Calculations on intact adsorbed RuO4 on clean m-HfO₂(001) (adsorbed at an areal density of 0.95/nm²) with r2SCAN on r2SCAN+rVV10 geometries (remark: the surface is metastable, as it has a lower form; a bond of the surface opens) yield a shift of the vacuum level by the adsorbate (relative to the adsorbate-free surface) of 0.14 eV.